| Compound | Space group | Case | Method | Remark | Result |
|---|---|---|---|---|---|
| aluminum | - | - | MS2 | - | density of states within about 0.2 eV of the Fermi level 0.379 states/eV per atom; mean Fermi velocity 15.10 10⁵ m/s |
| orthorhombic Fe₂PtCo | #47 | - | WC | - | density of states within about 0.2 eV of the Fermi level 1.013 states/eV per atom; mean Fermi velocity 3.024 10⁵ m/s; spin polarisation near the Fermi level -62.05 %; largest spin moment on one atom 2.750 μB |
| orthorhombic NiCoSi₂ | #26 | at a pressure of 12 GPa | GGA-PBE | - | density of states within about 0.2 eV of the Fermi level 0.323 states/eV per atom |
| trigonal HgSiN₂ | #156 | +2.4% (11-20) biaxial strain, out-of-plane dimension fixed | GGA-PBE | doubtful | density of states within about 0.2 eV of the Fermi level 0.133 states/eV per atom; energy relative to the unstrained cell 14.64 meV/atom |
| cubic AlHfCaSrO₆ | #216 | biaxial ε∥ = -4.5%, (001) plane | optB88-vdW | - | density of states within about 0.2 eV of the Fermi level 0.416 states/eV per atom |
| orthorhombic Al₅Rh | #38 | - | vdW-DF-cx | - | density of states within about 0.2 eV of the Fermi level 0.396 states/eV per atom |
| tetragonal NiPtCo | #107 | - | GGA-PBEsol | - | density of states within about 0.2 eV of the Fermi level 1.145 states/eV per atom; mean Fermi velocity 3.083 10⁵ m/s; spin polarisation near the Fermi level -67.31 %; largest spin moment on one atom 1.955 μB |
| rhombohedral NbInO₂ | #166 | lattice fixed to that of ErNbO₂ | GGA-PBEsol | doubtful | density of states within about 0.2 eV of the Fermi level 0.750 states/eV per atom |
| rhombohedral TiPbN₂ | #166 | - | DFT-LDA | - | density of states within about 0.2 eV of the Fermi level 0.136 states/eV per atom |
| tetragonal ZnNaMn₆N₂ | #123 | - | GGA-PBE | - | density of states within about 0.2 eV of the Fermi level 0.750 states/eV per atom; spin polarisation near the Fermi level -28.51 %; largest spin moment on one atom 3.039 μB |
| hexagonal TaSiC₂ | #186 | biaxial ε∥ = +3.6%, (0001) plane | GGA-PBE | - | density of states within about 0.2 eV of the Fermi level 0.331 states/eV per atom |
| tetragonal PdSrO₂ | #123 | biaxial ε∥ = +1%, (100) plane | AM05 | - | density of states within about 0.2 eV of the Fermi level 0.538 states/eV per atom; mean Fermi velocity 2.532 10⁵ m/s |